Calculated properties

Crystal & Space group & Case & Theory & Remark & Result \\
\hline
Cu$_{2}$Zr$_{4}$Si$_{5}$S$_{3}$ & No. 99 & - & r²SCAN+rVV10 & - & volume 16 Å³ per atom \\
SnIr$_{2}$ZrSb$_{2}$ & No. 115 & - & r²SCAN+rVV10 & - & volume 21 Å³ per atom \\
Tl$_{2}$PdCs$_{2}$ & No. 139 & (110) face & r²SCAN+rVV10 & perhaps lowered by a distortion & surface energy 0.3 J/m² \\
thallium niobate (TlNbO$_{3}$) & No. 227 & - & r2SCAN meta-GGA & - & net moment 0.0 μB per atom \\
Sc2NiGe6 & Cmmm & (170) surface, no spin & r2SCAN meta-GGA & - & surface energy 1.2 J/m² \\
ZrCr$_{2}$N$_{4}$ & No. 60 & - & r2SCAN meta-GGA & - & energy of formation -0.9 eV per atom \\
Zr$_{2}$CeCN$_{2}$ & No. 12 & - & r2SCAN meta-GGA & - & shear modulus 138 GPa; Young's modulus 339 GPa \\
Be$_{3}$Cu$_{13}$Ge$_{2}$ & No. 187 & - & r2SCAN meta-GGA & - & net moment 0.0 μB per atom \\